Simulation summary

## a-InGaZnO (In:Ga:Zn = 5:1:6) with one O atom replaced by F, O site, original bond lengths Zn–O 2.02 Å, In–O 2.14 Å, Zn–O 2.24 Å, In–O 2.36 Å
DFT-r2SCAN results
remark: a learned potential made the glass; not checked against measurements; one site in one model
O vacancy filling energy relative to ½F$_{2}$ (q = 0 empty, q = +1 filled, E$_{F}$ at the CBM, negative if exothermic): -4.83 eV
O vacancy filling energy relative to ½F$_{2}$ (q = +2 empty, q = +1 filled, E$_{F}$ at the CBM, negative if exothermic): -4.18 eV

## a-InGaZnO (In:Ga:Zn = 3:1:1) with one O atom replaced by Cl, at an O position whose bonds to In were 2.10, 2.18, 2.23 and 2.40 Å long before the defect was created
DFT-r2SCAN results
remark: a learned potential made the glass; not checked against measurements; one site in one model
O vacancy filling energy relative to ½Cl$_{2}$ (q = 0 empty, q = +1 filled, E$_{F}$ at the CBM, negative if exothermic): -3.12 eV
O vacancy filling energy relative to ½Cl$_{2}$ (q = +2 empty, q = +1 filled, E$_{F}$ at the CBM, negative if exothermic): -2.25 eV